Calculated properties

## Mn4Zn3GaSi4 (Amm2)
PBEsol results
formation enthalpy: -0.16 eV/atom

## Sc2PdAg (P4/mmm)
MACE-MPA-0 (machine-learned potential) results
remark: without LO-TO splitting
highest optical phonon frequency at Γ: 183 cm-1

## ScNbMoGa (P4mm)
HSE06 results
formation enthalpy: -0.31 eV/atom

## Cd3Hg2SSe4 (R3m)
HISS results
calculated band gap: 0.93 eV

## BaSrCaFeO6 (F-43m)
mBEEF results
near-Fermi-level density of states (DOS, window half-width ≈ 0.2 eV): 0.388 states/eV per atom
spin polarization P close to the Fermi level: -99.93 %
largest on-site spin moment: 2.366 Bohr magnetons

## MgIn2SnN4 (I-42m)
HSE12s results
remark: without LO-TO splitting
highest optical phonon frequency at Γ: 667 cm-1

## Be2Si2P3Sb (C2)
HSE06 results
formation enthalpy: -0.29 eV/atom

## Ca4AsSe2Cl (I4/mmm)
LDA results
formation enthalpy: -1.99 eV/atom